According to r²SCAN, BaSrRuNbO<sub>6</sub> (11-21) [P6<sub>3</sub>/mmc] (remark: perhaps lowered by a distortion) has a surface energy σ of 1.39 J/m^2. According to r²SCAN, the (112) surface of Mg5Cu2As4 [P-4m2] has a surface energy σ of 0.57 J/m^2. At the PBEsol level, a (100)-oriented surface of calcium nickel rhodium boride Ca<sub>2</sub>NiRh<sub>5</sub>B<sub>2</sub> [P4/mbm] shows a surface energy σ of 1.81 J/m^2. According to r²SCAN, the (010) surface of Hf3PtC2 [Cmcm] has a surface energy σ of 1.73 J/m^2. At the r²SCAN level, intermetallic Sc<sub>2</sub>Hf<sub>2</sub>Fe<sub>5</sub>Co<sub>3</sub> (10-10) [P-6m2] shows a surface energy σ of 2.24 J/m^2. At the r²SCAN level, KClF<sub>6</sub> (3-1-21) [R-3] shows a surface energy σ of 0.16 J/m^2. At the r²SCAN level, the (211) surface of YAlB4 [Pbam] shows a surface energy σ of 1.98 J/m^2. According to r²SCAN, LiMgSc<sub>5</sub>V<sub>2</sub>N<sub>8</sub> (0001) [P3m1] has a surface energy σ of 0.53 J/m^2.